Computed values

LaY2AlO6 [Pmn21], Ca substituting for La, 1 in 4 by r²SCAN → substitution energy 3.0 eV
Sn3Ti2SSe9 [Cm, #8], two-dimensional crystal, 1-layer-thick film by r2SCAN+D3(BJ) → calculated band gap 0.0 eV
intermetallic Rh2Pt [Pnma, #62], neutral point defect Vac_Pt, 24-atom supercell, Rh-rich conditions by r²SCAN → E_form 1.7 eV
ZnAs2 (zinc diarsenide) [P2_1/c, #14], point defect Mn_Zn (site 1 of 2), 1/8 substitution by r²SCAN → substitution energy 0.2 eV
intermetallic SrLa2Ag [P4mm, #99] by BEEF-vdW → density of states N(E) averaged over approximately EF ± 0.4 eV 1.297 states/eV per atom
indium aluminum arsenide (In5Al2As7) [I-4m2, #119], point defect Pb_In (site 1 of 3), 1/10 substitution by PBEsol (remark: doubtful) → substitution energy 1.1 eV
calcium cobalt manganese germanide (CaCoMnGe2) [I-4m2, #119], (100) face, 3.9 Å thick film by GAM → net magnetic moment μ 0.9 μB per atom
TiS2 [P63mc], sheet, 1 layer by rVV10 → EA 5.8 eV
intermetallic Y3Ag2In (101) [P4/mmm, #123], 6.8 Å thick film by PBEsol → density of states N(E) averaged over approximately EF ± 0.2 eV 0.991 states/eV per atom
intermetallic Au3Cu [Pm-3m, #221], point defect Hg_Au, 8.33% Hg-doped by r²SCAN → cell length a 4.027 Å, average distance from the dopant site to its 12 nearest neighbors 2.870 Å, relative change in volume per atom 1.183 %
thallium copper hafnium sulfide (TlCuHfS3) [Cmcm, #63], (110) face, 3.5 Å thick film by r²SCAN → EA 4.1 eV
Ga3NPSb [Cm, #8] by MACE-MPA-0 (machine-learned potential) → volume per atom 20 Å³ per atom
CuAu5Sn4 [I4], (110) surface, 5.9 Å film by PBEsol (remark: doubtful) → density of states N(E) averaged over approximately EF ± 0.2 eV 0.378 states/eV per atom
intermetallic Ag3In [C2/m, #12], point defect Pb_In, 1/8 substitution by HSE06 → density of states N(E) averaged over approximately EF ± 0.4 eV 0.271 states/eV per atom
intermetallic Fe2CoPt2Ni (110) [P4mm, #99], 3.7 Å thick film by PBEsol → net magnetic moment μ 1.6 μB per atom
calcium zinc indium nitride (CaZnIn2N2) [Imma, #74] by r²SCAN → mean nearest-neighbour (NN) distance of zinc for a coordination number of 5 2.405 Å
WTaS3Se [Cm, #8], point defect Sb_Ta, 25% Sb-doped by optB88-vdW → density of states N(E) averaged over approximately EF ± 0.4 eV 0.291 states/eV per atom
MgTi2Rh3 [P4/mmm], Ni substituting for Rh (next to 4 Mg, 6 Rh and 4 Ti), 1 in 12 by r²SCAN → density of states N(E) averaged over approximately EF ± 0.4 eV 0.780 states/eV per atom
ScLu2Mg3N3O3 [C2/m, #12] by PBEsol → electron effective mass 0.18 m0
BaSr3O8 [Immm] by PBEsol+D3 (remark: doubtful: it includes the strain energy of another functional's geometry) → energy of mixing ΔE_mix (reference states: BaO2 and SrO2, both in space group I4/mmm) 16.44 meV per atom
GeSi5C5Sn [P3], As substituting for C (site 2 of 3), 1 in 30 by PBEsol → substitution energy 2.4 eV
intermetallic FeRhNi2 [P4/mmm, #123], point defect Cu_Fe, 12.5% Cu-doped by r²SCAN → density of states N(E) averaged over approximately EF ± 0.4 eV 0.719 states/eV per atom, spin polarization near EF -39.43 %, net spin magnetisation per cell 40.7 μB, largest local spin magnetic moment μ_spin 3.275 μB
LiCaSb [Pnma] by WC → volume per atom 24 Å³ per atom
HfPtSi [Pnma], Bi substituting for Si, 1 in 8 by PBEsol → substitution energy 3.4 eV
BaNiF4 (barium nickel fluoride) [Cmc2_1, #36], (010) face, 21.6 Å thick film by PBEsol → largest local spin magnetic moment μ_spin 1.636 μB
zirconium tantalum aluminum carbide (ZrTa3Al2C2) [P3m1, #156], (11-20) face, 6.2 Å thick film by r²SCAN → E_surf 2.7 J/m2
tin germanide (SnGe9) [Cm, #8] by GAM → density of states N(E) averaged over approximately EF ± 0.4 eV 0.029 states/eV per atom
CuCrO2 (cuprous chromite) [C2/m, #12], neutral point defect Cu_Cr, periodic cell with 32 atoms by PBEsol → average outward breathing displacement of the defect's nearest neighbours 0.067 Å, largest host-atom relaxation distance 0.094 Å
titanium vanadium oxide (Ti3VO6) [Pm, #6], point defect Mn_Ti (site 2 of 3), 1/9 substitution by PBEsol → density of states N(E) averaged over approximately EF ± 0.4 eV 0.439 states/eV per atom, spin polarization near EF -0.87 %, net spin magnetisation per cell 5.879 μB, largest local spin magnetic moment μ_spin 3.693 μB
Cu3CaSi3GeO12 [R-3, #148] by B3LYP → net magnetic moment μ 0.1 μB per atom
AuCa2O2Br (11-20) [R-3m, #166], 9.4 Å thick film by HSE06 → EA 1.6 eV
copper cadmium gallium sulfide (CuCd2GaS4) [Cm, #8] by r2SCAN+D3(BJ)-ATM → calculated band gap 0.3 eV